First-principles data

## monoclinic La2 O1 Se2 (P2_1/c)
r²SCAN results
bulk modulus: 73 GPa

## orthorhombic Hf4 Ni3 Rh1 (Pmm2)
r²SCAN results
elastic constant (C11): 201 GPa
elastic constant (C12): 142 GPa
elastic constant (C13): 124 GPa
elastic constant (C22): 223 GPa
elastic constant (C23): 151 GPa
elastic constant (C33): 242 GPa

## Mg2CrSbO6 (P21/m)
r2SCAN+U results
bulk modulus: 186 GPa

## tetragonal Ba1 Ge2 Pt1 Si1 (I4mm)
r²SCAN results
interband ε2 (0.5 eV): 57
interband ε2 (0.75 eV): 24
interband ε2 (1 eV): 29
interband ε2 (1.25 eV): 26
interband ε2 (1.5 eV): 14
interband ε2 (2 eV): 15